Computed values

With DFT (r2SCAN), we obtain for Al4PAs3 (R3m) an a-axis length of 3.978 Å and a cell length c of 38.96 Å.